DFT results

| crystal | system | method | remark | result |
|---|---|---|---|---|
| CsCl-type PbLi | r2SCAN-optimized geometry | r2SCAN + spin-orbit coupling + Boltzmann transport with a constant mean free path | the same calculation in r2SCAN missed its lab check; the lattice has imaginary phonons at 295 K in one or more functionals | apparent carrier density from the size of the mean Hall coefficient at 295 K 9.98 ×10²² cm⁻³; Hall mobility at 295 K per nm of mean free path 0.602 cm²/(V s) |
| reaction of [Co(H2O)6]²⁺ with C6H5N3 in water to give [Co(C6H5N3)(H2O)5]²⁺ and H2O | ligand, in any protonation state: benzotriazole | ωB97M-V/SMD//B3LYP-D4 with 12 explicit outer waters | this method missed its lab check; the method's mean absolute error on like measurements is 1.8 log units | log10 of the binding constant at 25 °C 1.1; standard Gibbs energy of reaction at 25 °C -6.1 kJ/mol |
| Si2Cl6 adsorbed on Ru(0001)-(2×2)-O with 0.25 ML O in hcp hollows | coverage 0.99 per nm², reacted: split into Si2Cl4 (on O and Ru) and 2 × Cl (on Ru), 2 Si-Cl bonds opened | r2SCAN+rVV10 | not checked against measurements; other products may be lower | reactive adsorption energy from the gas (negative if exothermic) -4.05 eV |
| sapphire (Al2O3) | gadolinium on the aluminum site, uncharged | r²SCAN | - | distance from Gd to O (the 3 nearest O) 2.08 Å; stretching force constant between Gd and O (the 3 nearest O) 16.3 eV/Å²; distance from Gd to O (the 4th to 6th nearest O) 2.34 Å; stretching force constant between Gd and O (the 4th to 6th nearest O) 3.2 eV/Å² |
| F interstitial in amorphous In-Ga-Zn-O (In:Ga:Zn = 5:1:6) | site where it relaxes to a fluoride ion in the -1 charge state, F coordinated to Zn (1.99 Å) and In (2.06 Å), Fermi level at the CBM, relative to ½F2 | r²SCAN | a learned potential made the glass; not checked against measurements; one site in one model | formation energy (charge -1) -2.88 eV |
| gaseous ZnMeCl | name: chloro(methyl)zinc | ωB97M-V//ωB97X-D3(BJ) | - | change in the cation's energy on relaxing from the neutral's geometry -0.59 eV |
| gas-phase dissociative ionization e⁻ + ZnEt2(AsH3) → ZnEt(AsH3) + C2H5⁺ + 2 e⁻ | - | PBE0-D3(BJ)//ωB97X-D3(BJ) | not checked against measurements | thermochemical threshold energy at 0 K 10.86 eV |
| aqueous-phase complexation reaction NbO(OH)3(H2O)2 + HSO4⁻ + H⁺ ⇌ Nb(SO4)(OH)3(H2O)2 + H2O | ligand, in any protonation state: sulfate | ωB97M-V/C-PCM//B3LYP-D4 with no outer waters and a literature proton hydration energy | not checked against measurements, and ωB97M-V/SMD's mean absolute error on binding constants is 8.1 log units | log10 of the equilibrium constant at 25 °C 1.2 |